1. MgRhCuGa (F4̄3m): DFT (PBEsol) C44 80.14 GPa, direction-averaged ω_p 7.080 eV, orientation-averaged ρλ product 7.988 10⁻¹⁶ Ω m², Poisson's ratio (Hill) 0.388
2. ZnGa₂SeSTe₂ (P1): DFT (PBEsol) (remark: doubtful) average high-frequency dielectric constant 9.190, polarization-averaged long-wavelength refractive index 3.031
3. ordered PbS₀.₅Te₀.₅ (R3̄m): PET-OMAD-S (machine-learned potential) average volume per atom 29.4 Å³ per atom
4. Hf₂NSe (P6₃/mmc): SCAN+rVV10 density of electronic states g(E) within roughly 0.2 eV on either side of the Fermi level 0.402 states/eV per atom